[DFT (r2SCAN)] F replacing O in amorphous Al2O3 between ruthenium (0001) electrodes, 4.3 Å from the electrode's outer plane at interface 1, in the amorphous Al2O3, at a site bonded to 3 Al, 10.5×10¹³ per cm² (remark: one site in one model; another charge is nearly as low): Bader electrons gained by the electrode from the defect = 0.50, Bader charge on F = -0.92 e, d(F–Al), shortest bond of the F atom = 1.850 angstrom
[LAK] C substituting for O in a stack of amorphous HfO2 sandwiched between TiN(001) electrodes, 2.3 Å from the electrode's outer plane at interface 1, at a site bonded to 2 Hf + 1 Ti, 8.6×10¹³ per cm² (remark: one site in one model; includes another atom's leaving its site): Bader electrons gained by the electrode from the defect = -0.86, Bader charge on C = -1.98 e
[hybrid DFT (HSE06)] an O vacancy in a stack of monoclinic HfO2(010) between Mo(110) electrodes, 4.1 Å from the electrode's outer plane at interface 2, in the monoclinic HfO2, at a site bonded to 4 Hf, 9.4×10¹³ per cm² (remark: one site in one model; only metastable here): Bader electrons gained by the electrode from the defect = 0.00, shortest Hf–Hf interatomic distance across the vacancy = 3.30 angstrom
[DFT (r2SCAN)] Ti on Hf's site in a stack of amorphous HfO2 between Ru(0001) electrodes, 2.8 Å from the electrode's outer plane at interface 1, at a site bonded to 5 O + 3 Ru, 10.5×10¹³ per cm² (remark: one site in one model): Bader electrons gained by the electrode from the defect = -0.09, d(Ti–O), shortest bond of the Ti atom = 1.810 angstrom, Bader charge on Ti = 2.06 e